First-principles data

With HSEsol, we obtain for the (100) surface plane of orthorhombic CoCrAs2 (Pmn2_1) (6.9 Å film) a work function of 4.92 eV.

With GGA-PBEsol, we obtain for the (010) surface of Sr3Ga4 (Immm) (9.4 Å film) a work function of 2.88 eV.